- clean hexagonal La2O3(0001), surface O atom (bonded to 3 La, and to Si of the adsorbate; 0.7 Å above the adsorbate-free surface's top heavy atom; one of 2 alike) beside reacted Si2Cl6 (split into Cl4Si2 (on La and O) and 2 × Cl (on La)), adsorbed at a surface density of 0.83 × 10¹⁴ per cm²: r2SCAN+rVV10 (remark: other products may be lower) O-La bond length (min) 2.55 Å, d_max(O–La) 2.73 Å, d(O–Si_ads) 1.62 Å